Within MACE-MPA-0 (machine-learned potential), tetragonal BaSr2MgBi2O in I4mm, #107 is found to have a softest optical mode frequency at q = 0 (negative if unstable) of -87.92 1/cm.
Within GGA-PBEsol, monoclinic CsInAs in C2/m, #12 is found to have a softest optical mode frequency at q = 0 (negative if unstable) of 48.77 1/cm.
monoclinic CuGe2As3 in Cc, #9 was studied in MACE-MPA-0 (machine-learned potential), where its softest optical mode frequency at q = 0 (negative if unstable) equals 44.96 1/cm.
Within MACE-MPA-0 (machine-learned potential), monoclinic Mg2ZnSnO4 in C2/m, #12 is found to have a softest optical mode frequency at q = 0 (negative if unstable) of -60.26 1/cm.